formula & space group & method & phonon contribution to the Helmholtz free energy (T = 50 K) [meV per atom] & phonon contribution to the Helmholtz free energy (T = 100 K) [meV per atom] & phonon contribution to the Helmholtz free energy (T = 200 K) [meV per atom] & phonon contribution to the Helmholtz free energy (T = 298 K) [meV per atom] & phonon contribution to the Helmholtz free energy (T = 600 K) [meV per atom] & phonon contribution to the Helmholtz free energy (T = 1000 K) [meV per atom] \\
\hline
Ta$_{4}$CN & #12 & DFT (r2SCAN) & 55 & 53 & 39 & 17 & -87 & -283 \\
NiCr$_{5}$S$_{8}$ & #10 & DFT (r2SCAN) & 44 & 43 & 31 & 10 & -95 & -293 \\
TlCuPO$_{4}$ & #15 & DFT (r2SCAN) & 75 & 72 & 58 & 37 & -62 & -246 \\
TlBiPo$_{2}$ & #166 & r2SCAN+rVV10 & 8 & -5 & -48 & -102 & -315 & -657 \\
antiperovskite Co$_{3}$InN & - & DFT (r2SCAN) & 48 & 46 & 33 & 11 & -96 & -296 \\
MnScInS$_{4}$ & #74 & DFT (r2SCAN) & 36 & 33 & 17 & -10 & -134 & -357 \\
YOCl & #166 & r2SCAN+rVV10 & 49 & 48 & 36 & 15 & -88 & -282 \\
ordered Sc$_{2}$Se$_{0.5}$S$_{2.5}$ & #12 & DFT (r2SCAN) & 39 & 37 & 23 & -2 & -118 & -330 \\
HfFeRhAl & #216 & DFT (r2SCAN) & 39 & 37 & 23 & 0.0 & -115 & -325 \\
Cs$_{2}$AgI$_{3}$ & #62 & r2SCAN+rVV10 & 8 & -5 & -47 & -102 & -314 & -655 \\
Zr$_{6}$N & #162 & DFT (r2SCAN) & 36 & 33 & 15 & -12 & -139 & -366 \\
BaHgO2 & R-3m & DFT (r2SCAN) & 40 & 34 & 12 & -19 & -157 & -397 \\